First-principles data

Within r²SCAN, 7 atomic layers of N-terminated rocksalt TaN(111) between CsCl-type RhAl(110) leads (written from the bottom layer up, lattice-matched with 8:12:8 surface cells, strains up to 2.9%, close-packed rows misoriented by 7° at the lower interface and 7° at the upper) (remark: an idealized interface; a layer is distorted or partly rebuilt) is found to have a net Q_Bader/A of the bottom RhAl of 4.8 e/nm², a net charge per unit area of the TaN from Bader analysis of -9.7 e/nm² and a Q_Bader/A of the upper RhAl of 4.8 e/nm².